Computed values

Q: What does DFT (r2SCAN) give for Ni2Rh3 (space group P21/m)?
A: The net moment is 1.06 μB per atom.

Q: What does HSE06+D3 give for HgCdZn(SH)S2Cl (space group P21/m)?
A: The net moment is 0.00 μB per atom.

Q: What does DFT (r2SCAN) give for CsSc3Ru2Sn (space group I4/mmm)?
A: The net moment is 0.00 μB per atom.

Task: estimate the r²SCAN+rVV10 result for C4H2BN (space group R3m).
Answer: net moment 0.00 μB per atom

Task: estimate the r²SCAN+rVV10 result for SnGeF8 (space group C2/m).
Answer: net moment 0.00 μB per atom

Task: estimate the r²SCAN+D4 result for (As4S6)(S8)3 (space group P1).
Answer: net moment 0.00 μB per atom

Task: estimate the hybrid DFT (HSE06) result for tetragonal germania.
Answer: net moment 0.00 μB per atom

Task: estimate the DFT (r2SCAN) result for CoIrGa2 (space group Fm-3m).
Answer: net moment 0.00 μB per atom

Task: estimate the DFT (r2SCAN) result for MgTi2N3 (space group Immm).
Answer: net moment 0.00 μB per atom

Q: What does DFT (r2SCAN) give for Ta5Nb7 (space group Cmmm)?
A: The net moment is 0.00 μB per atom.

Task: estimate the DFT (r2SCAN) result for Hf7O8N4 (space group P-1).
Answer: net moment 0.00 μB per atom

Task: estimate the r²SCAN+rVV10 result for InGa2Hf3Se9 (space group P-31m).
Answer: net moment 0.00 μB per atom